Computed values

At the LAK level, AuCuSnBi (space group P3m1, #156) (remark: doubtful: it includes the strain energy of another functional's geometry) shows an energy of formation of 0.14 eV/atom.